Computed values

formula & space group & theory & remark & top optical phonon [cm⁻¹] \\
\hline
CsCl2 & C2/m & r²SCAN & without LO-TO splitting & 339 \\
Ba$_2$CaPbSe$_4$ & P2/m, no. 10 & GGA-PBEsol & without LO-TO splitting & 182 \\